Simulation summary

crystal	space group	case	theory	remark	surface energy [J/m²]
cubic ReSeTe	F4̄3m	(110) surface, thickness t = 9.0 Å	r²SCAN+rVV10	doubtful: it includes the strain energy of another functional's geometry	1.30
tetragonal I₅In₄Rb	I4/m	(110) surface, thickness t = 7.7 Å	PET-OMAD-S (machine-learned potential)	-	0.11
Ti2MoSb	P4/mmm	(110) surface, 4.8 Å film	HISS	doubtful: it includes the strain energy of another functional's geometry	1.45
Ca4Mg	P-421c	(001) surface, 11.5 Å film	HISS	doubtful: it includes the strain energy of another functional's geometry	0.57
monoclinic AgPt₂Ru₃	Cm	(010) surface, thickness t = 4.1 Å	PET-OMat-S (machine-learned potential)	-	2.10
rhombohedral lutetium sesquitelluride	R3̄	(112̄0) surface, thickness t = 3.7 Å	hybrid DFT (HSE06)	-	0.61
tetragonal Nb₂Si₂W	P4/mbm	(101) surface, thickness t = 9.3 Å	DFT (r2SCAN)	-	2.53
orthorhombic FNiO₂	C222₁	(110) surface, thickness t = 11.9 Å	DFT (PBEsol)	-	0.76